crystal	symmetry	system	theory	remark	result
4H-CSi	-	point defect B_i, 4H phase, 1 × 10^20 cm^-3 of defects with charge +1, ignoring scattering by free carriers, mean over crystal directions	r2SCAN + T-matrix and Boltzmann transport	this method missed its lab check on dopants that give free carriers; the defect's scattering is probably a little low	lattice thermal conductivity κ_L at room temperature with the defect modeled as a massless force-constant perturbation 276 W/mK
wurtzite AlN	P63mc	point defect As_i, q = -1, without phonon-carrier scattering, orientational average	HSE06 (partly with r2SCAN force constants) + T-matrix and Boltzmann transport	the same calculation in r2SCAN missed its lab check on dopants that give free carriers; the defect's scattering is probably a little low; rough, as it's largely extrapolated to long waves; rough, as a distortion around the defect is nearly unstable	lattice thermal conductivity at room temperature for a defect concentration of 1 × 10²¹ cm⁻³ 17.5 W/mK
beta-Ga2O3	C2/m	point defect F_O, O_3c site (2 oct. Ga nearest neighbors), charge +1 e, defect conc. 1E20/cm³, w/o free-carrier scattering, directional avg.	r2SCAN + T-matrix and Boltzmann transport	this method missed its lab check on dopants that give free carriers; the defect's scattering is probably a little low	phonon thermal conductivity k_ph at room temperature for a Casimir length of 20 nm 5.79 W/mK; phonon thermal conductivity k_ph at room temperature for a Casimir length of 100 nm 9.48 W/mK; phonon thermal conductivity k_ph at room temperature for a Casimir length of 1000 nm 14.5 W/mK
GaInO4Zn	R3m	point defect Au_Zn, ordered approximant, +1 charged defect, excl. free-carrier scattering, directional avg.	PBEsol (partly with r2SCAN force constants) + T-matrix and Boltzmann transport	the same calculation in r2SCAN missed its lab check on dopants that give free carriers; the defect's scattering is probably a little low; the real, disordered material conducts heat much less well	phonon thermal conductivity at room temperature and a defect density of 1 × 10¹⁷ cm⁻³ 23.2 W/mK; κ_lat(300 K) at a defect concentration of 1×10¹⁸ cm⁻³ 23.0 W/mK; lattice thermal conductivity at room temperature for a defect concentration of 1 × 10¹⁹ cm⁻³ 21.7 W/mK; 300 K lattice thermal conductivity at a defect density of 1E20 cm-3 16.4 W/mK; lattice thermal conductivity at room temperature for a defect concentration of 1 × 10²¹ cm⁻³ 8.57 W/mK
BN	F-43m	Cr on B's site, charge +1, 2 unpaired electrons, no free-carrier scattering	HSE06 (partly with r2SCAN force constants) + T-matrix and Boltzmann transport	the same calculation in r2SCAN missed its lab check on dopants that give free carriers; the defect's scattering is probably a little low; leaves out scattering by the defect's spin or reorientation; from a small supercell, whose images affect the defect strongly	phonon thermal conductivity at room temperature and a defect density of 1 × 10¹⁷ cm⁻³ 900 W/mK; κ_lat(300 K) at a defect concentration of 1×10¹⁸ cm⁻³ 868 W/mK; lattice thermal conductivity at room temperature for a defect concentration of 1 × 10¹⁹ cm⁻³ 717 W/mK; 300 K lattice thermal conductivity at a defect density of 1E20 cm-3 384 W/mK; lattice thermal conductivity at room temperature for a defect concentration of 1 × 10²¹ cm⁻³ 125 W/mK
zinc-blende AlAs	F-43m	point defect Si_i, defects of charge +2, ignoring scattering from mobile carriers	HSE06 (partly with r2SCAN force constants) + T-matrix and Boltzmann transport	the same calculation in r2SCAN missed its lab check on dopants that give free carriers; the defect's scattering is probably a little low	phonon thermal conductivity at room temperature and a defect density of 1 × 10¹⁷ cm⁻³ 99.3 W/mK; κ_lat(300 K) at a defect concentration of 1×10¹⁸ cm⁻³ 93.4 W/mK; lattice thermal conductivity at room temperature for a defect concentration of 1 × 10¹⁹ cm⁻³ 67.8 W/mK; 300 K lattice thermal conductivity at a defect density of 1E20 cm-3 28.0 W/mK; lattice thermal conductivity at room temperature for a defect concentration of 1 × 10²¹ cm⁻³ 9.94 W/mK
monoclinic HfO2	P21/c	point defect Si_Hf, isotropic average, charge-neutral defect, Si displaced from the lattice site after relaxation	HSE06 (partly with r2SCAN force constants) + T-matrix and Boltzmann transport	the same calculation in r2SCAN missed its lab check; the host's anharmonic force constants fit less well than usual	phonon thermal conductivity at room temperature and a defect density of 1 × 10¹⁷ cm⁻³ 13.0 W/mK; κ_lat(300 K) at a defect concentration of 1×10¹⁸ cm⁻³ 13.0 W/mK; lattice thermal conductivity at room temperature for a defect concentration of 1 × 10¹⁹ cm⁻³ 12.5 W/mK; 300 K lattice thermal conductivity at a defect density of 1E20 cm-3 9.63 W/mK; lattice thermal conductivity at room temperature for a defect concentration of 1 × 10²¹ cm⁻³ 4.67 W/mK
C	Fd-3m	interstitial N, charge -1, no free-carrier scattering	HSE06 (partly with r2SCAN force constants) + T-matrix and Boltzmann transport	the same calculation in r2SCAN missed its lab check on dopants that give free carriers; from a small supercell, whose images affect the defect strongly	phonon thermal conductivity at room temperature and a defect density of 1 × 10¹⁷ cm⁻³ 2610 W/mK; κ_lat(300 K) at a defect concentration of 1×10¹⁸ cm⁻³ 2520 W/mK; lattice thermal conductivity at room temperature for a defect concentration of 1 × 10¹⁹ cm⁻³ 1990 W/mK; 300 K lattice thermal conductivity at a defect density of 1E20 cm-3 1000 W/mK; lattice thermal conductivity at room temperature for a defect concentration of 1 × 10²¹ cm⁻³ 443 W/mK
ZB AsGa	-	point defect C_Ga, charge state +1, free-carrier scattering neglected, defect concentration 1 × 10²⁰ cm⁻³	PBEsol (partly with r2SCAN force constants) + T-matrix and Boltzmann transport	the same calculation in r2SCAN missed its lab check on dopants that give free carriers; the defect's scattering is probably a little low	κ_L (300 K, defect IFC perturbation only) 27.3 W/mK
sapphire (Al2O3)	-	point defect Mo_Al, charge state +3, free-carrier scattering neglected, defect concentration 1 × 10²⁰ cm⁻³	PBEsol (partly with r2SCAN force constants) + T-matrix and Boltzmann transport	the same calculation in r2SCAN missed its lab check on dopants that give free carriers; the defect's scattering is probably a little low; may not be converged in the phonon mesh	phonon thermal conductivity normal to the c-axis at room temperature 24.3 W/mK; c-axis lattice thermal conductivity κ_L at room temperature 24.5 W/mK
beta-N4Si3	-	point defect Pt_Si, orientationally averaged, 1×10²⁰ cm⁻³ defects in the -4 charge state, Pt displaced from the lattice site on relaxation, without phonon–carrier scattering	PBEsol (partly with r2SCAN force constants) + T-matrix and Boltzmann transport	the same calculation in r2SCAN missed its lab check on dopants that give free carriers; the defect's scattering is probably a little low; this method makes the pure crystal's conductivity far too high	phonon thermal conductivity k_ph at room temperature for a Casimir length of 20 nm 13.0 W/mK; phonon thermal conductivity k_ph at room temperature for a Casimir length of 100 nm 19.9 W/mK; phonon thermal conductivity k_ph at room temperature for a Casimir length of 1000 nm 26.0 W/mK
c-Si	-	point defect Ag_i, defects of charge +1, ignoring scattering from mobile carriers	r2SCAN + T-matrix and Boltzmann transport	this method missed its lab check on dopants that give free carriers; rough, as it's largely extrapolated to long waves	lattice thermal conductivity at room temperature for a defect concentration of 1 × 10²¹ cm⁻³ 19.7 W/mK
c-In2O3	-	point defect Mg_In, C2 site of the In sublattice, net charge +1, 1x10^20 defects per cm^3, ignoring scattering by free electrons and holes	HSE06 (partly with r2SCAN force constants) + T-matrix and Boltzmann transport	the same calculation in r2SCAN missed its lab check on dopants that give free carriers; the defect's scattering is probably a little low	phonon thermal conductivity k_ph at room temperature for a Casimir length of 20 nm 3.37 W/mK; phonon thermal conductivity k_ph at room temperature for a Casimir length of 100 nm 5.39 W/mK; phonon thermal conductivity k_ph at room temperature for a Casimir length of 1000 nm 8.92 W/mK
ZB InP	-	point defect Sn_In, charge state +1, free-carrier scattering neglected, defect concentration 1 × 10²⁰ cm⁻³	HSE06 (partly with r2SCAN force constants) + T-matrix and Boltzmann transport	the same calculation in r2SCAN missed its lab check on dopants that give free carriers	phonon thermal conductivity at room temperature with the defect's mass mismatch but unchanged force constants 71.4 W/mK
wurtzite GaN	P63mc	interstitial O, charge -2, no free-carrier scattering, averaged over directions	HSE06 (partly with r2SCAN force constants) + T-matrix and Boltzmann transport	the same calculation in r2SCAN missed its lab check on dopants that give free carriers; the defect's scattering is probably a little low	phonon thermal conductivity at room temperature and a defect density of 1 × 10¹⁷ cm⁻³ 238 W/mK; κ_lat(300 K) at a defect concentration of 1×10¹⁸ cm⁻³ 233 W/mK; lattice thermal conductivity at room temperature for a defect concentration of 1 × 10¹⁹ cm⁻³ 198 W/mK; 300 K lattice thermal conductivity at a defect density of 1E20 cm-3 102 W/mK; lattice thermal conductivity at room temperature for a defect concentration of 1 × 10²¹ cm⁻³ 34.2 W/mK
cubic BAs	F-43m	Cu on B's site, charge -2, no free-carrier scattering	PBEsol (partly with r2SCAN force constants) + T-matrix and Boltzmann transport	the same calculation in r2SCAN missed its lab check on dopants that give free carriers	phonon thermal conductivity at room temperature and a defect density of 1 × 10¹⁷ cm⁻³ 1230 W/mK; κ_lat(300 K) at a defect concentration of 1×10¹⁸ cm⁻³ 1050 W/mK; lattice thermal conductivity at room temperature for a defect concentration of 1 × 10¹⁹ cm⁻³ 506 W/mK; 300 K lattice thermal conductivity at a defect density of 1E20 cm-3 146 W/mK; lattice thermal conductivity at room temperature for a defect concentration of 1 × 10²¹ cm⁻³ 50.9 W/mK